When interstitial H next to interstitial O in hexagonal La2O3 (space group P-3m1) (charge -1, at a 6-fold site of O, C2h symmetry, local vibrational mode: the highest of 5, a bend or wag of H across its bonds to O and O) is calculated with r²SCAN (remark: the structure may be metastable in r2SCAN), the fraction of the mode's kinetic energy localized on the defect's H atom is 0.97 and the polar angle θ of the displacement relative to c (defect H) is 90 °. We ran r²SCAN on a Si_Hf-W_Hf pair in monoclinic HfO2 (space group P2_1/c) (charge 0, C1 symmetry, local vibrational mode: the highest of 2, mainly a stretch of O-Si) and found that its modal KE fraction (O neighbour, 1.65 Å from defect Si) is 0.74, its fraction of the mode's kinetic energy localized on the defect's Si atom is 0.17 and its modal KE fraction (O neighbour, 1.72 Å from defect Si) is 0.04. We ran r²SCAN on a B_In-H_i pair in InP (charge +1, C3v symmetry, local vibrational mode: the 2nd highest of 10, 2-fold degenerate) and found that its fraction of the mode's kinetic energy localized on the defect's B atom is 0.83, its mode KE fraction on one P at 1.97 Å from defect B (max. of 3 values) is 0.05, its fraction of the mode's kinetic energy on a P atom 1.97 Å from the defect's B atom (2nd largest fraction among 3 such atoms) is 0.05 and its fraction of the mode's kinetic energy on a P atom 1.97 Å from the defect's B atom (3rd largest fraction among 3 such atoms) is 0.05. We ran r²SCAN on an Al_Zn-Cu_Zn pair in ZnO (charge 0, C1 symmetry, local vibrational mode: the highest of 7, mainly a stretch of O-Al) (remark: the structure may be metastable in r2SCAN) and found that its modal KE fraction (O neighbour, 1.75 Å from defect Al) is 0.60, its fraction of the mode's kinetic energy localized on the defect's Al atom is 0.36 and its polar angle θ of the displacement relative to c (defect Al) is 70 °. We ran r²SCAN on a Ca_Y-N_O pair in cubic Y2O3 (charge +3, C1 symmetry, local vibrational mode: the 2nd highest of 3, an asymmetric O-N-O stretch) and found that its fraction of the mode's kinetic energy localized on the defect's N atom is 0.61, its modal KE fraction (O neighbour, 1.39 Å from defect N) is 0.21, its modal KE fraction (O neighbour, 1.36 Å from defect N) is 0.14 and its angle between ⟨110⟩ and the displacement of the defect N atom is 13 °. We ran r²SCAN on an Al_Ge-Li_i pair in Ge (at the measured lattice, charge 0, C3v symmetry, local vibrational mode: the 3rd highest of 4, 2-fold degenerate) and found that its kinetic energy fraction of the mode localized on the smaller contributor of the 2 Ge neighbors at 2.55 Å from the defect Li is 0.02. We ran r²SCAN on S on N's site in wurtzite GaN (space group P63mc) (charge +1, C3v symmetry, local vibrational mode: the 2nd highest of 2, 2-fold degenerate, in a phonon gap) and found that its fraction of the mode's kinetic energy localized on the defect's S atom is 0.77, its mode KE fraction on one Ga at 2.25 Å from defect S (max. of 3 values) is 0.08, its fraction of the mode's kinetic energy on a Ga atom 2.25 Å from the defect's S atom (2nd largest fraction among 3 such atoms) is 0.07 and its fraction of the mode's kinetic energy on a Ga atom 2.25 Å from the defect's S atom (3rd largest fraction among 3 such atoms) is 0.05. We ran r²SCAN on Li on Zn's site next to a vacancy of Se in zinc-blende ZnSe (space group F-43m) (charge -1, C3v symmetry, local vibrational mode: the only one, 2-fold degenerate) (remark: the structure may be metastable in r2SCAN) and found that its fraction of the mode's kinetic energy localized on the defect's Li atom is 0.94. We ran r²SCAN on a B_Mg-B_Mg pair in MgO (charge +2, Ci symmetry, local vibrational mode: the 6th highest of 8, mostly of atoms other than the defect's B and B) and found that its fraction of the mode's kinetic energy on an O atom 1.42 Å from the defect's B (larger fraction of 2 such atoms) is 0.18, its proportion of the vibrational mode's kinetic energy carried by an O neighbour 1.42 Å away from the B of the defect (lesser share of 2 such neighbours) is 0.17, its fraction of the mode's kinetic energy on an O atom 1.41 Å from the defect's B (larger fraction of 2 such atoms) is 0.16, its proportion of the vibrational mode's kinetic energy carried by an O neighbour 1.41 Å away from the B of the defect (lesser share of 2 such neighbours) is 0.15, its fraction of the mode's kinetic energy on an O atom 1.38 Å from the defect's B (larger fraction of 2 such atoms) is 0.14 and its proportion of the vibrational mode's kinetic energy carried by an O neighbour 1.38 Å away from the B of the defect (lesser share of 2 such neighbours) is 0.13. When N on O's site next to N on O's site in rutile GeO2 (space group P42/mnm) (charge -1, C1 symmetry, local vibrational mode: the 2nd highest of 2, mainly a stretch of Ge-N) is calculated with r²SCAN (remark: may lie within the host's longitudinal optical band), the fraction of the mode's kinetic energy on the defect N atom that is farther from its nearest Ge is 0.66, the kinetic energy distribution (KED) fraction for one oxygen atom in the vicinity of the defect is 0.18, the fractional contribution to the mode's kinetic energy from the defect nitrogen atom whose nearest germanium neighbour is closer is 0.03 and the tilt of the mode eigenvector away from the c axis at the defect N lying further from its nearest Ge neighbour is 88 °. When a Ge_Zr-Si_Zr pair in m-ZrO2 (charge +1, C1 symmetry, local vibrational mode: the highest of 3, mainly a stretch of O-Si) is calculated with r²SCAN, the modal KE fraction (O neighbour, 1.64 Å from defect Si) is 0.64, the fraction of the mode's kinetic energy localized on the defect's Si atom is 0.25 and the modal KE fraction (O neighbour, 1.68 Å from defect Si) is 0.05. We ran r²SCAN on a C_Si-P_Si pair in 3C-SiC (space group F-43m) (3C polytype, charge +1, Cs symmetry, local vibrational mode: the 2nd highest of 6, mostly of atoms other than the defect's C and P, in a phonon gap) and found that its kinetic energy fraction of the mode localized on a C neighbor at 1.84 Å from the defect P is 0.03. When an Al_Si-Cu_i pair in α-quartz SiO2 (space group P3_221) (charge +1, C1 symmetry, local vibrational mode: the highest of 2, mostly of atoms other than the defect's Al, in a phonon gap) is calculated with r²SCAN, the fraction of the mode's kinetic energy on an O atom 1.81 Å from the defect's Al (larger fraction of 2 such atoms) is 0.40, the proportion of the vibrational mode's kinetic energy carried by an O neighbour 1.81 Å away from the Al of the defect (lesser share of 2 such neighbours) is 0.28, the modal KE fraction (nearby Si, higher value of 2) is 0.13 and the normalised kinetic energy distribution (KED) weight of the Si atom contributing less to the mode out of 2 nearby is 0.09. We ran r²SCAN on N on As's site next to Si on Ga's site in zinc-blende GaAs (space group F-43m) (charge -1, Cs symmetry, local vibrational mode: the 4th highest of 5) and found that its proportion of the vibrational mode's kinetic energy carried by an As neighbour 2.59 Å away from the Si of the defect (lesser share of 2 such neighbours) is 0.02 and its angle between ⟨111⟩ and the displacement of the defect Si atom is 11 °. When Ge on C's site next to interstitial C in C (space group Fd-3m) (charge -1, Cs symmetry, local vibrational mode: the 5th highest of 5 found about its light atoms, mostly of atoms other than the defect's C) is calculated with r²SCAN (remark: the defect has a further local mode, which wasn't calculated), the squared amplitude of the normalized mass-weighted eigenvector on a nearby C atom (3rd largest value among 3 such atoms) is 0.02. When a Ge_Al-N_i pair in AlN (charge 0, Cs symmetry, local vibrational mode: the only one, an asymmetric N-N-Ge stretch) is calculated with r²SCAN, the fraction of the mode's kinetic energy localized on the defect's N atom is 0.60, the mode kinetic energy fraction on N at 1.48 Å from the defect's N is 0.35 and the polar angle θ of the displacement relative to c (defect N) is 62 °. When a C_As-O_As pair in AlAs (charge 0, Cs symmetry, local vibrational mode: the 10th highest of 12 found about its light atoms, mostly of atoms other than the defect's C and O, in a phonon gap) is calculated with r²SCAN (remark: further local modes may be missing), the modal KE fraction (Al neighbour, 2.05 Å from defect C) is 0.23, the fraction of the mode's kinetic energy on an Al atom 2.04 Å from the defect's C (larger fraction of 2 such atoms) is 0.21, the fraction of the mode's kinetic energy localized on the defect's C atom is 0.08, the modal KE fraction (nearby As, higher value of 2) is 0.07, the modal KE fraction (Al neighbour, 1.95 Å from defect C) is 0.06 and the proportion of the vibrational mode's kinetic energy carried by an Al neighbour 2.04 Å away from the C of the defect (lesser share of 2 such neighbours) is 0.05. We ran r²SCAN on a Si_Sb-H_i pair in GaSb (charge 0, C3v symmetry, local vibrational mode: the highest of 4, mainly a stretch of Si-H) and found that its fraction of the mode's kinetic energy localized on the defect's H atom is 0.98 and its angle between ⟨111⟩ and the displacement of the defect H atom is 0 °. When Hf on Al's site next to interstitial H in rhombohedral LaAlO3 (space group R-3c) (charge +1, C1 symmetry, local vibrational mode: the 2nd highest of 4, mainly a stretch of Hf-H) is calculated with r²SCAN (remark: may depend on the cell's size and k-points), the fraction of the mode's kinetic energy localized on the defect's H atom is 0.92, the modal KE fraction (O neighbour, 1.54 Å from defect H) is 0.03, the kinetic energy distribution (KED) fraction for one oxygen atom in the vicinity of the defect is 0.02 and the polar angle θ of the displacement relative to c (defect H) is 18 °.